Simulation summary

Calculations on the reaction MoO2Br2 → MoOBr2* + O* at a full inhibitor layer of butanethiol (bound by BuSH → C4H9S* + ½ H2; 5.9 per nm²) on clean Mo(110) surface (1.54 nm² surface unit cell) with optB88-vdW//r2SCAN+rVV10 (remark: not checked against measurements; from a constrained structure, not a true saddle; the inhibitors move aside, over an unknown barrier; the top may be a constrained point on the way into the layer) yield a transition-state energy relative to the separated reactants of 1.67 eV and a shift of the transition-state energy by the inhibitor, inhibited less uninhibited surface, each at its best site of 6.62 eV.

With transition-state theory on optB88-vdW//r2SCAN+rVV10, we obtain for the reaction O-[C3H9Si]* + Co(iPr-amd)2 → O-Co(iPr-amd)* + [C3H9Si]iPr-amd (Co(iPr-amd)2 = bis(N,N'-diisopropylacetamidinato)cobalt) at a full inhibitor layer of (dimethylamino)trimethylsilane (bound by SiMe3(NMe2) + H* → SiC3H9* + C2H7N; 0.7 per nm²) on methylated a-SiO2 slab modeling SiOCH, bearing 2.8 Si-CH3 groups and 1.4 OH groups per nm² (1.45 nm² supercell, gas pressure 10 Pa) (remark: not checked against measurements; one patch of a glass that a learned potential made; the slab may have a lower form; with estimated vibrations) a log k (base 10, k in s⁻¹) for the surface reaction from the adsorbed state at 250 °C of -11.3.

Calculations on bis(ethylcyclopentadienyl)ruthenium adsorbed on a full inhibitor layer of imidazole (bound by imidazole → C3H3N2* + ½ H2; 3.9 per nm²) on clean TiN(100) (1.78 nm² surface unit cell) with transition-state theory on r2SCAN+rVV10 (remark: not checked against measurements; with estimated vibrations) yield an Arrhenius activation energy of molecular desorption at 250 °C of 0.78 eV, a log10 of the pre-exponential for desorption of the adsorbed molecule without reaction, in s⁻¹, at 250 °C of 18.2, a 150 °C rate constant for desorption as the intact molecule, as log10(k/s⁻¹) of 8.9, a 250 °C rate constant for desorption as the intact molecule, as log10(k/s⁻¹) of 10.7 and a 350 °C rate constant for desorption as the intact molecule, as log10(k/s⁻¹) of 11.9.

With r2SCAN+rVV10, we obtain for HfCl4 adsorbed on a full inhibitor layer of butyltrihydroxysilane (bound by Si(nBu)(OH)3 → SiC4H11O3* + ½ H2; 5.4 per nm²), less one molecule per cell, on clean Cu(111) surface (1.48 nm² surface unit cell) (remark: it binds more strongly between the inhibitors; the adsorbed precursor has a lower state, perhaps behind a barrier; the reference layer relaxed to a lower form) a net QTAIM (Bader) charge of the adsorbed species of 0.01 e.

With transition-state theory on rev-vdW-DF2//r2SCAN+rVV10, we obtain for the reaction HfCl4 → HfCl3* + Cl* at a full inhibitor layer of butylphosphonic acid (bound by BuPO3H2 → PC4H10O3* + H*; 2.8 per nm²), less one molecule per cell, on OH-terminated wz-CoO(0001), 5.7 bridge-bonded OH per nm², a model for cobalt's native oxide (1.40 nm² supercell, gas pressure 10 Pa) (remark: not checked against measurements; from a constrained structure, not a true saddle; in the adsorbed product the ligand only bridges to the surface; no saddle was found; the product can fall back, so it assumes a further step that takes 1 s; this method nearly closes the oxide's gap; with estimated vibrations) a log₁₀ of the net reaction rate per surface site (s⁻¹) at 150 °C, side reactions ignored of -1.4, a log₁₀ of the net reaction rate per surface site (s⁻¹) at 250 °C, side reactions ignored of -1.0 and a log₁₀ of the net reaction rate per surface site (s⁻¹) at 350 °C, side reactions ignored of -0.6.

Calculations on bis(ethylcyclopentadienyl)ruthenium adsorbed on a full inhibitor layer of imidazole (bound by imidazole → C3H3N2* + ½ H2; 4.4 per nm²), less one molecule per cell, on clean Ru(0001) surface (1.57 nm² surface unit cell) with optB88-vdW//r2SCAN+rVV10 (remark: not checked against measurements) yield a molecular adsorption energy (negative if bound) of -1.02 eV.

Calculations on the reaction [C4H9S]* + HfCl4 → Cl* + [C4H9S]HfCl3 at a full inhibitor layer of butanethiol (bound by BuSH + NH2* → C4H9S* + NH3; 3.8 per nm²) on aminated monoclinic HfO2(001), with 3.8 bridging NH2 and 3.8 bridging OH per nm² (1.06 nm² cell, gas at 10 Pa) with transition-state theory on ωB97M-V//r2SCAN+rVV10 (remark: not checked against measurements; from a constrained structure, not a true saddle; in the adsorbed product the ligand only bridges to the surface; the constraint may raise the top; the slab has a lower form; with estimated vibrations) yield a log₁₀ of the net reaction rate per surface site (s⁻¹) at 150 °C, side reactions ignored of -8.6, a log₁₀ of the net reaction rate per surface site (s⁻¹) at 250 °C, side reactions ignored of -7.1 and a log₁₀ of the net reaction rate per surface site (s⁻¹) at 350 °C, side reactions ignored of -6.1.

Calculations on H2 adsorbed on Si(100)-(2×1), with one H on each dimer atom, carrying the product of Si-H* + MoO2Cl2 → Si-MoO2Cl* + HCl (with one of its O inserted into a bond of the surface) (1.18 nm² surface unit cell) with r2SCAN+rVV10 (remark: the precursor's own reaction is doubtful) yield a change in the surface-normal dipole moment per cell on adsorption, positive if its positive end is on the vacuum side of 0.05 e Å, a zero-point correction to the adsorption energy, ΔE_ZPE of 0.16 eV and a harmonic-limit adsorption entropy at 250 °C, 1 bar of -126 J/(mol K).

Calculations on the reaction C4H10O3P* + H2O → BuPO3H2 + OH* at a full inhibitor layer of butylphosphonic acid (bound by BuPO3H2 → PC4H10O3* + ½ H2; 5.2 per nm²) on distorted cubic TaN(100), bare (1.54 nm² surface unit cell) with r2SCAN+rVV10 (remark: the ideal slab's distortion is peculiar to this cell; the reference surface relaxed to a lower form) yield a Bader charge on the reacting H atom in the transition state of 0.66 e.

Calculations on the reaction O-H* + Ru(EtCp)2 → O-Ru(EtCp)* + EtCpH (Ru(EtCp)2 = bis(ethylcyclopentadienyl)ruthenium) at a full inhibitor layer of aniline (bound by aniline + OH* → C6H6N* + H2O; 3.3 per nm²), less one molecule per cell, on OH-terminated hexagonal La2O3(0001) at a coverage of 10.0 OH nm⁻² (1.20 nm² surface unit cell) with r2SCAN+rVV10 (remark: not checked against measurements; other bonds change too; the slab has a lower form; the surface has many forms, and lower ones may exist) yield an adsorbed-product state energy with respect to the isolated reactants of 1.46 eV and an overall energy change of reaction from isolated reactants to isolated products of 1.86 eV.

Calculations on the reaction Ru(tmm)(CO)3 → Ru(tmm)(CO)2* + CO* (Ru(tmm)(CO)3 = tricarbonyl(trimethylenemethane)ruthenium) at a full inhibitor layer of (dimethylamino)trimethylsilane (bound by SiMe3(NMe2) → SiC5H14N* + H*; 2.7 per nm²) on clean CoSi2(111) terminated by a Si-Co-Si trilayer (1.10 nm² supercell, gas pressure 10 Pa) with transition-state theory on rev-vdW-DF2//r2SCAN+rVV10 (remark: not checked against measurements; a higher saddle may lie on the way; a spectator ligand has slipped on or left its metal; from a constrained structure, not a true saddle; the product can fall back, so it assumes a further step that takes 1 s; the top may be a constrained point on the way into the layer; with estimated vibrations) yield a log₁₀ of the net reaction rate per surface site (s⁻¹) at 150 °C, side reactions ignored of -38.3, a log₁₀ of the net reaction rate per surface site (s⁻¹) at 250 °C, side reactions ignored of -34.0 and a log₁₀ of the net reaction rate per surface site (s⁻¹) at 350 °C, side reactions ignored of -31.1.

With transition-state theory on optB88-vdW//r2SCAN+rVV10, we obtain for tricarbonyl(trimethylenemethane)ruthenium adsorbed on β-Mo2N-type W2N(001), tetragonal, bare (1.46 nm² surface unit cell) (remark: not checked against measurements; its electronic state is in doubt; the adsorbed molecule has a nearly broken bond; the slab has a lower form) an Arrhenius activation energy of molecular desorption at 250 °C of 4.28 eV, a 150 °C rate constant for desorption as the intact molecule, as log10(k/s⁻¹) of -30.1, a 250 °C rate constant for desorption as the intact molecule, as log10(k/s⁻¹) of -20.4, a 350 °C rate constant for desorption as the intact molecule, as log10(k/s⁻¹) of -13.8 and a 450 °C rate constant for desorption as the intact molecule, as log10(k/s⁻¹) of -9.0.

Calculations on the reaction N-H* + Hf(NMe2)4 → N-Hf(NMe2)3* + HNMe2 (Hf(NMe2)4 = tetrakis(dimethylamido)hafnium) at a full inhibitor layer of 1,2-ethanedithiol (bound by ethanedithiol + NH2* → C2H5S2* + NH3; 3.4 per nm²), less one molecule per cell, on NH2/NH-terminated amorphous Si3N4 (4.3 NH2/nm², 4.3 NH/nm²) (1.16 nm² supercell, gas pressure 10 Pa) with transition-state theory on optB88-vdW//r2SCAN+rVV10 (remark: not checked against measurements; its edge-sharing tetrahedra may be unusually reactive; one patch of a glass that a learned potential made; the reference layer relaxed to a lower form; the slab has a lower form; with estimated vibrations) yield a log k (base 10, k in s⁻¹) for the surface reaction from the adsorbed state at 250 °C of -10.1.

With transition-state theory on rev-vdW-DF2//r2SCAN+rVV10 (no better than guessing on published processes), we obtain for the initial uptake of trichloro(cyclopentadienyl)hafnium with no inhibitor on bare Co(0001) versus amorphous SiO2 with 4.1 OH per nm² (precursor at 10 Pa) (remark: this method missed its lab check on sticking probabilities; first steps on ideal surfaces, not a film's selectivity; one patch of a glass that a learned potential made; the limits are for a further step that takes 1 s or no time; the slab has a lower form; this approach missed its lab check on selectivity; uptake on Co(0001) may be too high; uptake on SiO2 may be too low) a lower limit of the common logarithm of the Co(0001)-to-SiO2 uptake-rate ratio at 350 °C of 2.4 and a log10(uptake rate on Co(0001) / uptake rate on SiO2) at 350 °C, upper limit of 3.6.

With transition-state theory on optB88-vdW//r2SCAN+rVV10, we obtain for the reaction C11H26NSi* + H2O → C11H27NSi + OH* at a full inhibitor layer of (dimethylamino)dimethyl(octyl)silane (bound by SiMe2(nOct)(NMe2) → SiC11H26N* + CH3*; 1.3 per nm²) on clean W(110) surface (1.48 nm² supercell, gas pressure 10 Pa) (remark: r2SCAN+rVV10 missed its lab check on layers' densities and losses; crowded by its periodic images; its electronic state is in doubt; the adsorbed product is no minimum; the loss may only thin the layer; the products lie above the transition state; with estimated vibrations) a log₁₀ of the net reaction rate per surface site (s⁻¹) at 150 °C, side reactions ignored of -20.2, a log₁₀ of the net reaction rate per surface site (s⁻¹) at 250 °C, side reactions ignored of -12.2, a log₁₀ of the net reaction rate per surface site (s⁻¹) at 350 °C, side reactions ignored of -6.9 and a log₁₀ of the net reaction rate per surface site (s⁻¹) at 450 °C, side reactions ignored of -3.0.

Calculations on bis(cyclopentadienyl)ruthenium adsorbed on OH-terminated disordered RuO2 layer on Ru(0001) at 3.8 OH/nm², modelling native ruthenium oxide (1.57 nm² supercell, gas pressure 10 Pa) with transition-state theory on optB88-vdW//r2SCAN+rVV10 (remark: not checked against measurements; its electronic state is in doubt; one patch of a glass that a learned potential made) yield a log10(equilibrium coverage) of the molecularly adsorbed species at 250 °C, as a fraction of sites and with reactions neglected of -2.8.

Calculations on the reaction O-H* + MoO2Cl2 → O-MoO2Cl* + HCl at a full inhibitor layer of trimethoxy(phenyl)silane (bound by SiPh(OMe)3 + H* → SiC8H11O2* + CH4O; 1.8 per nm²) on amorphous Al2O3 with 7.2 OH per nm² (1.11 nm² cell, gas at 10 Pa) with transition-state theory on rev-vdW-DF2//r2SCAN+rVV10 (remark: not checked against measurements; one patch of a glass that a learned potential made; the slab has a lower form; with estimated vibrations) yield a log₁₀ of the net reaction rate per surface site (s⁻¹) at 250 °C, side reactions ignored of -4.6, a log₁₀ of the net reaction rate per surface site (s⁻¹) at 400 °C, side reactions ignored of -3.9 and a log₁₀ of the net reaction rate per surface site (s⁻¹) at 550 °C, side reactions ignored of -3.4.

Calculations on the reaction O-H* + MoCl5 → O-MoCl4* + HCl on GaN(0001) with 3/4 ML OH and 1/4 ML H2O on the top-layer Ga atoms (1.05 nm² supercell, gas pressure 10 Pa) with transition-state theory on HSE06-D3(BJ)//r2SCAN+rVV10 (remark: r2SCAN+rVV10 missed its lab check on sticking probabilities; a higher saddle may lie on the way; a lower, reacted state exists; other bonds change too; the polar slab has an unscreened field; the slab has a lower form) yield a log10 kr (reverse reaction, kr in s⁻¹) at 250 °C of 6.0 and a log10 of the reaction probability per impingement at T = 250 °C of 0.0.

With HSE06-D3(BJ)//r2SCAN+rVV10, we obtain for the reaction Ru(EtCp)* + H2 → RuH* + EtCpH on Cu2O(100) with 5.6 bridging OH per nm² (a model of copper's native oxide), carrying the product of O-H* + Ru(EtCp)(NC4H4) → O-Ru(EtCp)* + pyrrole (1.43 nm² surface unit cell) (remark: not checked against measurements; the precursor's own reaction is doubtful) an adsorbed-product state energy with respect to the isolated reactants of 0.49 eV, an overall energy change of reaction from isolated reactants to isolated products of 3.08 eV and a desorption energy of the gaseous by-product of 2.59 eV.

Calculations on the reaction O-H* + RuO4 → O-RuO3(OH)* on Si0.5Ge0.5(100) with Si–Ge dimers each carrying OH on the Si and H on the Ge, the OH alternating sides along the row (1.22 nm² supercell, gas pressure 10 Pa) with transition-state theory on HSE06-D3(BJ)//r2SCAN+rVV10 (remark: r2SCAN+rVV10 missed its lab check on sticking probabilities; a lower path may exist; a lower, reacted state exists; an electron probably moves on adsorption; one random arrangement of the alloy; the product can fall back, so it assumes a further step that takes 1 s; with estimated vibrations) yield a log₁₀ of the net reaction rate per surface site (s⁻¹) at 150 °C, side reactions ignored of -7.2, a log₁₀ of the net reaction rate per surface site (s⁻¹) at 250 °C, side reactions ignored of -8.4, a log₁₀ of the net reaction rate per surface site (s⁻¹) at 350 °C, side reactions ignored of -9.2 and a log₁₀ of the net reaction rate per surface site (s⁻¹) at 450 °C, side reactions ignored of -9.8.

With transition-state theory on r2SCAN+rVV10, we obtain for the reaction MoO2Cl2 → MoO2Cl* + Cl* at a full inhibitor layer of aniline (bound by aniline → C6H6N* + ½ H2; 3.0 per nm²) on clean Rh(111) surface (0.99 nm² supercell, gas pressure 10 Pa) (remark: not checked against measurements; r2SCAN+rVV10's magnetism here may be an artefact; with estimated vibrations) a log10(ν / s⁻¹) of the reaction out of the adsorbed state at 400 °C of 13.2 and a log k (base 10, k in s⁻¹) for the surface reaction from the adsorbed state at 400 °C of 6.8.

Calculations on tricarbonyl(1,3-cyclohexadiene)ruthenium adsorbed on amorphous WO3 with 4.1 OH per nm² (a model of tungsten's native oxide) (1.46 nm² cell) with HSE06-D3(BJ)//r2SCAN+rVV10 (remark: not checked against measurements; one patch of a glass that a learned potential made) yield a molecular adsorption energy (negative if bound) of -0.95 eV.

Calculations on the reaction MoO2(acac)* + H2 → (MoO2(acac)·H2)* (with its H-H bond parted) on a-TiO2 at 4.1 OH nm⁻² with surface-bound O-MoO2(acac)* from the MoO2(acac)2 + O-H* ligand-exchange step with Hacac elimination (1.46 nm² supercell, gas pressure 10 Pa) with transition-state theory on rev-vdW-DF2//r2SCAN+rVV10 (remark: not checked against measurements; one patch of a glass that a learned potential made; the precursor's own reaction is doubtful; with estimated vibrations) yield a log k (base 10, k in s⁻¹) for the surface reaction from the adsorbed state at 250 °C of -6.1.

With rev-vdW-DF2//r2SCAN+rVV10, we obtain for the reaction MoH2(C5H5)* + H2 → MoH3* + CpH on AlN(0001), with NH2 on three in four of the top Al atoms and NH3 on the rest, carrying the product of N-H* + MoCp2H2 → N-MoH2(C5H5)* + CpH (1.00 nm² cell) (remark: not checked against measurements; a higher saddle may lie on the way; a spin crossing wasn't calculated; the polar slab has an unscreened field; the precursor's own reaction is doubtful) an ETS − EIS, with the adsorbed state as initial state (IS) of 1.22 eV and a transition-state energy relative to the separated reactants of 1.14 eV.

With RPBE//r2SCAN+rVV10, we obtain for an inhibitor layer of butylphosphonic acid (bound by BuPO3H2 → PC4H10O3* + ½ H2) on clean Pt(111) surface (1.67 nm² surface unit cell) (remark: r2SCAN+rVV10 missed its lab check on layers' densities and losses; this form may be reached only by further steps) a stepwise reaction energy per added molecule for a coverage increase from 0 to 0.6 molecules/nm² of 0.94 eV.